Simulation summary

We ran HSE06 on r2SCAN geometries on a Ga atom (bonded to 4 O; 3.42 Å from the defect) at an O vacancy holding two H (charge 0; as two H on metals; the missing O was bonded to 2 Ga and 1 Zn; nearest metals Ga at 1.8 Å, Ga at 2.1 Å, Zn at 2.1 Å, Ga at 3.5 Å and Zn at 3.7 Å) in non-crystalline Ga-Zn oxide of metal composition Ga:Zn = 1:1 (remark: such values missed their lab check; a learned potential made the glass) and found that its NQCC C_Q for Ga-71 is 15.8 MHz.